Q: What does RPBE on r²SCAN geometries give for Zr diffusion via vacancies in cubic platinum dialuminide (PtAl2) [Fm-3m] (substituting for Al, as a complex with a vacant Al site) (remark: not checked against measurements)?
A: The solute-vacancy binding energy (positive if they attract) is 0.17 eV.

Q: What does TASK on r²SCAN geometries give for Zr-substituted GaN (P63mc, Ga-site dopant fraction 1.39%, dopant density 6.1×10²⁰ cm⁻³) (neutral dopants arranged periodically, fixed undoped r2SCAN cell, without spin-orbit interaction) (remark: not checked against measurements)?
A: The dopant scattering potential for electrons (rms matrix element times cell volume, between states 0.40 Å⁻¹ apart and 0.65 eV from the band edge) is 44 eV Å³.

Task: estimate the r²SCAN result for a pair made of a missing O atom and N at the O position in rhombohedral lanthanum aluminum oxide [R-3c] (lowest-energy configuration for each charge state) (remark: rough, as the host's stress is far from linear; not checked against measurements).
Answer: pressure coefficient of the transition level's height above the valence band (0/-1) 1 meV/GPa and pressure coefficient of the transition level's depth below the conduction band (0/-1) -7 meV/GPa

Q: What does G0W0@ωB97X-D3(BJ)//ωB97X-D3(BJ) give for gaseous Fe(chd)(CO)2 (name: dicarbonyl(1,3-cyclohexadiene)iron) (remark: not checked against measurements; a ground state's spin is unsure)?
A: The binding energy of occupied level 19 (counted from the highest, with levels of like energy grouped) is 18.7 eV, the binding energy of occupied level 20 (counted from the highest, with levels of like energy grouped) is 19.8 eV, the binding energy of occupied level 21 (counted from the highest, with levels of like energy grouped) is 23.2 eV, the binding energy of occupied level 22 (counted from the highest, with levels of like energy grouped) is 23.9 eV, the binding energy of occupied level 23 (counted from the highest, with levels of like energy grouped) is 26.3 eV and the binding energy of occupied level 24 (counted from the highest, with levels of like energy grouped) is 34.3 eV.

Q: What does transition-state theory on PBEsol give for a single Au adatom at an A step (with a square microfacet) of Zr(0001) (remark: the same calculation in r2SCAN+rVV10 missed its lab check on barriers)?
A: The rate per path of hopping on the terrace (25 °C) is 2.6e+09 s⁻¹, the rate per path of hopping on the terrace (100 °C) is 9.2e+09 s⁻¹ and the rate per path of hopping on the terrace (250 °C) is 3.9e+10 s⁻¹.

Task: estimate the PBEsol result for the band of the O-H stretch of OH bonded to Ga (one mode per cell) at the reacting site before the step O-H* + Si(OEt)4 → O-Si(OEt)3* + EtOH on a-InGaZnO4 terminated by OH at an areal density of 6.9 nm⁻² (supercell cross-section 1.2 nm²) (remark: not checked against measurements; one small patch, and a learned potential made the glass).
Answer: infrared intensity (per cell, field normal to the surface) 14 km/mol

Q: What does r²SCAN+rVV10//rev-vdW-DF2 give for the dissociation of MoO(HCl)(NH)* into MoO(NH)* and HCl* on Mo/N-terminated β-Mo2N(001) (remark: the same calculation in rev-vdW-DF2 missed its lab check; the program warned about an electronic state; no saddle was found on the path)?
A: The energy of the proposed path's top above the adsorbed reactant is 0.42 eV.

Q: What does r²SCAN+rVV10//rev-vdW-DF2 give for the surface step SiH3CH3* → CH3* + SiH3* on Si-terminated tetragonal MoSi2(112) with a preadsorbed Cl coverage of 8.1 nm⁻² (cell cross-section 1.24 nm^2) (remark: not checked against measurements; the surface itself rearranges; the layer rearranges into a higher form than its reference, and a lower one may exist; the layer has a lower arrangement that the search missed; may include a further rebuilding of the surface)?
A: The reaction energy (each species adsorbed separately) is 1.10 eV.

Q: What does ωB97M-V/SMD//B3LYP-D4 give for the first intermediate in the aqueous oxidation of the Ge-Si bond of Ge(SiH3)F2-SiH3 (a cluster model of SiGe) by HO2⁻ (3 further explicit waters, etchant at 1 mol/L, multistep oxidation; at this point: adduct)?
A: The Ge-O Wiberg bond order (new bond) is 0.26.

Task: estimate the PBEsol result for Mo at the Σ9 (114)[1-10] symmetric tilt grain boundary in fcc Rh (one solute atom per 1.23 nm²) (remark: the same calculation in r2SCAN missed its lab check).
Answer: segregation energy from a substitutional site in bulk Rh (negative if bound) (most stable site) -0.21 eV

Q: What does HSE06 give for a pair made of Be at the B position and Be at the B position in h-boron nitride (at the measured lattice, charge -1, spin 1/2, about C2 symmetry, nucleus: B with 3 N at 1.41 to 1.44 Å, 1.41 Å from the atom with the most spin) (remark: in a test radical the isotropic part was over 25% off the all-electron value)?
A: The principal ¹¹B hyperfine value (smallest in size) is -17.2 MHz, the principal ¹¹B hyperfine value (middle in size) is -26.9 MHz, the principal ¹¹B hyperfine value (largest in size) is -27.8 MHz and the core-polarization part of the isotropic ¹¹B hyperfine coupling is 1.69 MHz.

Task: estimate the r²SCAN result for an O atom (bonded to 4 In; 3.69 Å from the defect) at interstitial H (charge -1; as H on metal; nearest metals In at 1.8 Å, In at 2.0 Å, In at 2.9 Å, In at 3.1 Å and In at 3.1 Å) in a-In2O3 (remark: not checked against measurements; a learned potential made the glass; usually not the lowest form at this charge; includes a lasting rearrangement of the glass; without the cell's charged background, about 0.2 eV higher per unit of positive charge; with the core hole its sign may differ).
Answer: initial-state O 1s binding-energy shift (relative to its element's mean in the defect-free film) 0.30 eV and initial-state O 1s binding-energy shift (relative to the same atom without the defect) 0.09 eV

Q: What does r²SCAN+rVV10 give for an F atom (bonded to Si; F-Si 1.58 Å) of intact adsorbed SiF4 on clean m-ZrO2(-111) (coverage 0.75 × 10¹⁴ cm⁻²) (remark: at best metastable, as a reacted form is lower)?
A: The height above the adsorbate-free surface's top heavy atom is 2.8 Å.

Task: estimate the r²SCAN result for interstitial H near the SiO2/Si0.75Ge0.25(110) interface, with Si0.75Ge0.25 strained to match Si (1.3 Å inside a-SiO2 from interface 1, coordinated by 1 O (q = +1) or 1 Si (q = -1)) (remark: one site in one model; its rebonding leaves an atom further out short of a bond; the same calculation in HSE06 missed its lab check).
Answer: effective correlation energy U (charge 0) -0.19 eV

Q: What does transition-state theory on r²SCAN+rVV10 with PBEsol's prefactor give for a single Au adatom at a close-packed step of Nb(110) (remark: this method missed its lab check on barriers; the program warned about an electronic state; the slab's magnetism may be an artefact)?
A: The rate per path of hopping along the step's foot (25 °C) is 220000 s⁻¹, the rate per path of hopping along the step's foot (100 °C) is 5.2e+06 s⁻¹, the rate per path of hopping along the step's foot (250 °C) is 1.9e+08 s⁻¹ and the rate per path of hopping along the step's foot (400 °C) is 1.4e+09 s⁻¹.

Task: estimate the harmonic transition-state theory on optB88-vdW//rev-vdW-DF2 result for the reaction Cu(dmap)2* + H* → Cu(dmap)* + Hdmap* on Al-terminated θ-CuAl2(001) (Hdmap: 1-dimethylamino-2-propanol, dmap: 1-dimethylamino-2-propoxide) (remark: the same calculation in rev-vdW-DF2 missed its lab check on barriers; a bond is so stretched that an adsorbate may be little more than its pieces).
Answer: log10 of the forward rate constant in s⁻¹ (200 °C, per site at unit coverages) -1.9, log10 of the forward rate constant in s⁻¹ (300 °C, per site at unit coverages) 0.8 and log10 of the forward rate constant in s⁻¹ (400 °C, per site at unit coverages) 2.6